With DFT-HSE06, we obtain for the (10-10) surface of HfAuAl in P-62m (5.8 Å film) a DOS near EF (about ±0.2 eV) of 0.730 states/eV per atom.
With DFT-r2SCAN, we obtain for a (110) film of NbTaSi (~9 Å thick ({112} of the parent tetragonal lattice), outermost Ta replaced by Zr) a DOS near EF (about ±0.2 eV) of 0.747 states/eV per atom.
Calculations on a (001) slab of monoclinic CrCoP₂ in P2₁/m (film 5.8 angstroms in thickness) with r2SCAN+SOC yield a DOS near EF (about ±0.2 eV) of 0.437 states/eV per atom, a maximum spin magnetic moment on a single atom of 2.759 Bohr magnetons and a largest orbital moment magnitude on any atom of 0.025 Bohr magnetons.
Calculations on a (100) slab of monoclinic Al₂Pd₈Sb in C2/m (film 19.8 angstroms in thickness) with BEEF-vdW yield a DOS near EF (about ±0.2 eV) of 0.422 states/eV per atom.
Calculations on a (110) film of Al₃Ni₂Mn (about 8 Å thick, with indium in place of the outermost aluminum) with DFT-HSE06 yield a DOS near EF (about ±0.2 eV) of 0.298 states/eV per atom, a spin polarization around the Fermi energy of -13.30 % and a maximum spin magnetic moment on a single atom of 3.738 Bohr magnetons.
With DFT-r2SCAN, we obtain for tetragonal PtLaGe₃ in I4mm a DOS near EF (about ±0.2 eV) of 0.244 states/eV per atom.
With r2SCAN+rVV10, we obtain for the (100) surface of AuSn in Pnma (8.7 Å film) a DOS near EF (about ±0.2 eV) of 0.437 states/eV per atom.
Calculations on a (110) slab of B2 ZnSc in Pm3̄m (film 9.3 angstroms in thickness) with DFT-r2SCAN yield a DOS near EF (about ±0.2 eV) of 1.209 states/eV per atom.